DFT results

compound	symmetry	system	method	median heat-carrier MFP [nm]	median group speed of heat-conducting phonon modes [km s⁻¹]	median relaxation time τ of the heat carriers [ps]
Ag2CdO4	I41/a	at 300 K	r2SCAN	33	2.4	12